When Cd7S4Te3 (Imm2) is calculated with HSE06, the volume is 29.4 Å³/atom.